DFT results

At the PBEsol on rescaled r²SCAN geometries level, Cl bound to the N vacancy in niobium nitride Nb₄N₃ in I4/mmm (lowest in energy of the symmetry-distinct N sites) (remark: not checked against measurements; includes the vacancy's move to another kind of site) shows a log10 of the vacancy concentration per host atom required to trap 50% of the Cl at 100 °C of -12.8, a log10 of the vacancy concentration per host atom required to trap 50% of the Cl at 400 °C of -7.3 and a log10 of the vacancy concentration per host atom required to trap 50% of the Cl at 800 °C of -4.7.
At the r²SCAN+rVV10 on rescaled r²SCAN geometries level, Cl trapped at a vacancy of Ta in Ta2AlC in P63/mmc (remark: not checked against measurements) shows a log10 of the vacancy concentration per host atom required to trap 50% of the Cl at 100 °C of -23.3, a log10 of the vacancy concentration per host atom required to trap 50% of the Cl at 400 °C of -13.3 and a log10 of the vacancy concentration per host atom required to trap 50% of the Cl at 800 °C of -8.7.